Computed values

Within r²SCAN, LiLa2FeO6 in R-3, rhombohedral is found to have a calculated lowest direct bandgap of 1.50 eV.
Within HSE06, CuInI2 in I4/mcm, tetragonal is found to have a calculated lowest direct bandgap of 0.69 eV.
Sc2CCl2 in R-3m, rhombohedral was studied in HSE06, where its calculated lowest direct bandgap equals 2.03 eV.
Within HSE06, Na2CdSnTe4 in I-4 is found to have a calculated lowest direct bandgap of 1.92 eV.
Within r²SCAN, BaSr2W2O9 in R-3m, rhombohedral is found to have a calculated lowest direct bandgap of 3.06 eV.
Within r2SCAN+rVV10, Y2MnS4 in Cmc2_1, orthorhombic is found to have a calculated lowest direct bandgap of 1.31 eV.
RbBrF6 (rubidium hexafluorobromate) in Fm-3m, cubic was studied in PBE0, where its calculated lowest direct bandgap equals 6.22 eV, its ρ equals 2.23 g/cm³ and its decomposition energy (negative if stable) equals 7 meV per atom.
Within r2SCAN+rVV10, CrSeCl in P-3m1, trigonal is found to have a calculated lowest direct bandgap of 1.75 eV.
Within r²SCAN, CaFeVO5 in P-1, triclinic is found to have a calculated lowest direct bandgap of 0.99 eV.
FeCl3 (ferric chloride) in C2/m, monoclinic was studied in r2SCAN+U, where its calculated lowest direct bandgap equals 2.60 eV.
Hg3SeS2 in C2 was studied in HSE06, where its calculated lowest direct bandgap equals 1.93 eV.
Within HSE06, IrTeCl in P6_3/mmc, hexagonal is found to have a calculated lowest direct bandgap of 2.49 eV.
KHfAsTe in R3m was studied in GGA-PBE, where its calculated lowest direct bandgap equals 0.92 eV.
Within HSE06, LiCaAs in Pnma, orthorhombic is found to have a calculated lowest direct bandgap of 1.84 eV.
AgFeF5 in P-1, triclinic was studied in HSE06, where its calculated lowest direct bandgap equals 2.37 eV.
AcSn2IBr6 in P21/m was studied in HSE06, where its calculated lowest direct bandgap equals 3.27 eV.
Within HSE06, IrBrCl2 in C2/m, monoclinic is found to have a calculated lowest direct bandgap of 3.04 eV.
Ag2VO2(AsO4) in P-1 was studied in HSE06, where its calculated lowest direct bandgap equals 2.94 eV.
Within HSE06, Sr2GdTaO6 (strontium gadolinium tantalate) in I4/m, tetragonal is found to have a calculated lowest direct bandgap of 5.28 eV and a ρ of 7.03 g/cm³.
Rb2UO2Cl4 in C2/m was studied in GGA-PBE, where its calculated lowest direct bandgap equals 2.41 eV.
InPaF6 in R-3 was studied in HSE06, where its calculated lowest direct bandgap equals 3.46 eV.
BeGaBS4 in I-4, tetragonal was studied in HSEsol, where its calculated lowest direct bandgap equals 3.20 eV and its ρ equals 3.22 g/cm³.
Within HSEsol, NaSbSe2 in C2/c, monoclinic is found to have a calculated lowest direct bandgap of 0.95 eV, a calculated band-gap energy (incl. SOC) of 0.86 eV, a ρ of 4.77 g/cm³ and a decomposition energy (negative if stable) of -54 meV per atom. Measurements on NaSbSe2 (Fm-3m) find a band gap of 1.3 eV (298 K, approximate). Measurements on NaSbSe2 (β, NaCl type, high-temperature modification, Fm-3m) find a density of 4.68 g/cm³ (directly measured, not X-ray density).
TlMn3O6 in Cm, monoclinic was studied in HSE06, where its calculated lowest direct bandgap equals 2.15 eV.